| compound | case | functional | remark | result |
|---|---|---|---|---|
| a free-standing (112) film of 7 cation layers cut from tetragonal (P42/nmc) Hf0.5Zr0.5O2 | indexed on a 3.6 × 3.6 × 5.2 Å cell, Hf and Zr in alternate planes, bare | r2SCAN+rVV10 | not checked against measurements; it may have no barrier to the lower form; only metastable | mean cation–O bond length for 2-coordinate O on the higher-vacuum-level side 2.01 angstrom; average Bader charge of O bonded to 2 cations at the surface with the higher vacuum level -1.25 e; mean cation–O bond length for 3-coordinate O on the higher-vacuum-level side 2.11 angstrom; average Bader charge of O bonded to 3 cations at the surface with the higher vacuum level -1.31 e |
| Pca2_1 ZrO2 (101) slab in vacuum (5 cation layers) | bulk polarization along c, pristine surfaces | r2SCAN+rVV10 | not checked against measurements; it may have no barrier to the lower form; only metastable | mean M–(μ_2-O) bond distance on the face with positive bound charge 2.04 angstrom; ⟨q_Bader⟩ of O_2c at the positive polar surface -1.32 e; mean M–(μ_3-O) bond distance on the face with positive bound charge 2.16 angstrom; ⟨q_Bader⟩ of O_3c at the positive polar surface -1.32 e |